Simulation summary

Ga3In3N2As4 [P3m1, trigonal] by LDA => atomic volume 20.4 Å³ per atom
Ga5NiMn4 [P4/mmm, tetragonal], in the Mn4NiAl5 lattice by WC => magnetization M 0.97 μB/atom
Ni5Co2Fe2 [C2/m, monoclinic] by MEAM (force field) => bulk modulus K 194 GPa
Gd2BaSe3 [C2/m, monoclinic], (100) in-plane biaxial strain of +1.6% by PBEsol => magnetization M 0.00 μB/atom
Pd8Rh [I4/mmm, tetragonal], (001) in-plane biaxial strain of +2.25% by r2SCAN => density of states within about 0.2 eV of the Fermi energy 2.081 states/eV per atom, energy difference ΔE with respect to the unstrained lattice 5.801 meV/atom, average in-plane normal stress (+ tensile, − compressive) 2.686 GPa
Fe2Co2Pt5Au3 [Cm] by PET-OMat-S (machine-learned potential) => lowest optical-branch frequency at the BZ center (negative for an imaginary mode) 35.67 cm⁻¹
OsLaRa2O6 [Fm-3m, cubic], +3% (001) biaxial strain, out-of-plane dimension fixed by r2SCAN => maximum site-projected spin moment 2.162 μB, median photon energy hν for optical transitions 7.114 eV, energy difference ΔE with respect to the unstrained lattice 26.71 meV/atom, average in-plane normal stress (+ tensile, − compressive) 8.327 GPa
La2PdAl [P4/mmm] by OFR2 => density of states within about 0.2 eV of the Fermi energy 0.831 states/eV per atom, average band velocity magnitude at EF 4.084 10⁵ m/s